First-principles data

At the revTPSS level, CrNbO4 (space group I-4m2, no. 119) (+2% biaxial strain in the (001) plane) shows a net magnetic moment μ of 0.50 μ_B/atom.
At the LDA (VWN) level, CoPtAl2 (space group P4/mmm, no. 123) (on the lattice of CoNiAl2) shows a net magnetic moment μ of 0.12 μ_B/atom.
At the DFT-PBEsol level, a two-dimensional structure of VSnSe4 (+1% uniaxial strain along a shortest lattice vector) shows a net magnetic moment μ of 0.12 μ_B/atom.
At the DFT-PBE level, a two-dimensional structure of Ti2VS4Se2 (on the lattice of Hf2VS4Se2) shows a net magnetic moment μ of 0.12 μ_B/atom.
According to r2SCAN+D3(BJ), CuF2 (space group Pbca, no. 61) (-0.5% uniaxial strain along [100]) has a net magnetic moment μ of 0.00 μ_B/atom.
According to DFT-PBEsol, Mn2NH (space group R-3m) has a net magnetic moment μ of 0.89 μ_B/atom.
At the DFT-PBEsol level, TiCd2 (space group P6_3/mmc, no. 194) shows a net magnetic moment μ of 0.47 μ_B/atom.
At the DFT-r2SCAN level, VAsO4F (space group C2/c, no. 15) shows a net magnetic moment μ of 0.14 μ_B/atom.